DFT results

Task: estimate the DFT-r2SCAN result for a (101) slab of Sc2BiO4Br (≈7-Å-thick layer with the outermost O substituted by Se, indices in the ordered crystal's lattice basis).
Answer: electron affinity 3.6 eV